Simulation summary

* α-Al2O3 (space group R-3c), Bi on Al's site, charge +2: HSE separation between the bismuth atom and each of its 3 nearest oxygen atoms 2.00 Å, Bi–O stretching force constant for the 3 nearest O neighbors 18.5 eV/Å², interatomic distance r between Bi and its 4th–6th closest O atoms 2.10 Å, Bi–O stretching force constant for the 4th to 6th nearest O atoms 10.2 eV/Å²